Calculated properties

Crystal; Space group; System; Theory; Result
Ti₂WAl₅; Pmm2; +2% (001) biaxial strain, out-of-plane dimension fixed; PBEsol; "mean nearest-neighbor separation 2.725 angstrom; shortest center-to-vertex distance in the Al coordination polyhedron 2.690 angstrom; longest center-to-vertex distance in the Al coordination polyhedron 2.983 angstrom"
SbAlPAs; P3m1; -; PBEsol; lowest optical phonon frequency at Γ (imaginary shown as negative) 35.83 cm^-1